Computed values

r2SCAN+rVV10 with HSE06 band edges predicts that Pm-3m SrTl(110) on P-43m Cu3TaSe4(110) (remark: this method failed a lab check: a barrier's change between two metals on one substrate) has an E$_{c}$ − E$_{F}$ at the interface of 0.42 eV and an E$_{F}$ − E$_{v}$ at the interface of 1.98 eV.
r2SCAN with HSE06 band edges gives crystalline Ir$_{3}$Cu deposited on HfO$_{2}$ (remark: a learned potential made the glass; doubtful) an E$_{F}$ − E$_{v}$ at the interface of 2.967 eV.